## YScGe₂O₇ in C2, monoclinic, -1.6% (001) biaxial strain
HSE06+BSE results
exciton binding energy (lowest direct state): 0.588 eV
energy of the first bright exciton: 5.529 eV
n(589 nm) with excitonic effects: 1.938

## Sr₂CuO₂Cl in R3̄m, rhombohedral
HSE06+BSE results
exciton binding energy (lowest direct state): 1.613 eV
energy of the first bright exciton: 2.828 eV

## β-cristobalite silicon(IV) oxide in I4̄2d, tetragonal, -0.8% (001) biaxial strain
HSE06+BSE results
exciton binding energy (lowest direct state): 1.374 eV
n(589 nm) with excitonic effects: 1.555
observed: unstrained SiO2 (amorphous, fused silica glass): refractive index 1.458 (at 589 nm); unstrained SiO2 (α-quartz, P3121): exciton binding energy 0.6 eV (single crystal, approximate, absorption edge minus first exciton peak)

## Sr₆ZrO₈ in Fm3̄m, cubic
HSE06+BSE results
exciton binding energy (lowest direct state): 0.769 eV
energy of the first bright exciton: 4.589 eV
n(589 nm) with excitonic effects: 1.924

## Pb2Nb2O7 in C2/m
G0W0+BSE results
exciton binding energy (lowest direct state): 0.504 eV
energy of the first bright exciton: 3.982 eV
n(589 nm) with excitonic effects: 2.365

## CsZnAlF₆ in P312, trigonal
HSE06+BSE results
exciton binding energy (lowest direct state): 2.369 eV
energy of the first bright exciton: 6.301 eV
n(589 nm) with excitonic effects: 1.458

## SiSSe in C2/m, monoclinic, -4.5% (001) biaxial strain
HSE06+BSE results
exciton binding energy (lowest direct state): 0.795 eV
n(589 nm) with excitonic effects: 2.328

## CuGaC₄N₄ in P4̄3m, cubic, +1.5% [111] uniaxial strain
HSE06+BSE results
exciton binding energy (lowest direct state): 1.715 eV
energy of the first bright exciton: 3.143 eV
n(589 nm) with excitonic effects: 1.889

## Na₃HF₂ in Immm, orthorhombic, -0.8% [001] uniaxial strain
G0W0+BSE results
exciton binding energy (lowest direct state): 1.979 eV
energy of the first bright exciton: 7.415 eV
n(589 nm) with excitonic effects: 1.468

## beta-Si3N4 in P63/m, +3.38% shear strain between [0001] and [1-100]
HSE06+BSE results
exciton binding energy (lowest direct state): 0.439 eV
n(589 nm) with excitonic effects: 2.059
observed: unstrained Si3N4 (β, P63/m): refractive index 2.05 (at 589 nm, in the basal plane); unstrained Si3N4 (γ (spinel type), Fd-3m): exciton binding energy 0.6 eV

## wolframite indium orthoniobate
G0W0+BSE results
exciton binding energy (lowest direct state): 0.552 eV
energy of the first bright exciton: 4.461 eV
n(589 nm) with excitonic effects: 2.333

## B1 beryllium monoxide
HSE06+BSE results
exciton binding energy (lowest direct state): 0.750 eV
energy of the first bright exciton: 9.754 eV
n(589 nm) with excitonic effects: 1.947
observed: BeO (hexagonal, P63mc): refractive index 1.72 (at 589 nm); BeO (wurtzite, P63mc): exciton binding energy 175 meV, or 0.175 eV